First-principles data

Ba2In6Ge3 (P-62m, No. 189) by DFT-r2SCAN -> absorptive part of the interband relative permittivity at 0.5 eV 62, absorptive part of the interband relative permittivity at 0.75 eV 43, absorptive part of the interband relative permittivity at 1 eV 41, absorptive part of the interband relative permittivity at 1.25 eV 36, absorptive part of the interband relative permittivity at 1.5 eV 30, absorptive part of the interband relative permittivity at 2 eV 26
BaPd6Ga4 (P-6m2) by DFT-r2SCAN -> absorptive part of the interband relative permittivity at 3 eV 12, absorptive part of the interband relative permittivity at 5 eV 5.7
Ca2Au3ZnGa4 (P-4m2) by DFT-r2SCAN -> absorptive part of the interband relative permittivity at 3 eV 6.4, absorptive part of the interband relative permittivity at 5 eV 5.6
Pd2IrTe4 (C2/m, No. 12) by DFT-r2SCAN -> absorptive part of the interband relative permittivity at 0.5 eV 83, absorptive part of the interband relative permittivity at 0.75 eV 59, absorptive part of the interband relative permittivity at 1 eV 41, absorptive part of the interband relative permittivity at 1.25 eV 30, absorptive part of the interband relative permittivity at 1.5 eV 23, absorptive part of the interband relative permittivity at 2 eV 16
Ca2IrCu3Ga4 (P-4m2, No. 115) by DFT-r2SCAN -> absorptive part of the interband relative permittivity at 0.5 eV 67, absorptive part of the interband relative permittivity at 0.75 eV 58, absorptive part of the interband relative permittivity at 1 eV 50, absorptive part of the interband relative permittivity at 1.25 eV 34, absorptive part of the interband relative permittivity at 1.5 eV 26, absorptive part of the interband relative permittivity at 2 eV 13
Y2IrPd3Ge4 (P4mm, No. 99) by DFT-r2SCAN -> absorptive part of the interband relative permittivity at 0.5 eV 76, absorptive part of the interband relative permittivity at 0.75 eV 52, absorptive part of the interband relative permittivity at 1 eV 31, absorptive part of the interband relative permittivity at 1.25 eV 24, absorptive part of the interband relative permittivity at 1.5 eV 18, absorptive part of the interband relative permittivity at 2 eV 9.8
Mg8Ni2In3 (Cmmm, No. 65) by DFT-r2SCAN -> absorptive part of the interband relative permittivity at 3 eV 10, absorptive part of the interband relative permittivity at 5 eV 2.4
Ta2Ni3Si Laves phase by DFT-r2SCAN -> absorptive part of the interband relative permittivity at 0.5 eV 57, absorptive part of the interband relative permittivity at 0.75 eV 40, absorptive part of the interband relative permittivity at 1 eV 43, absorptive part of the interband relative permittivity at 1.25 eV 41, absorptive part of the interband relative permittivity at 1.5 eV 36, absorptive part of the interband relative permittivity at 2 eV 22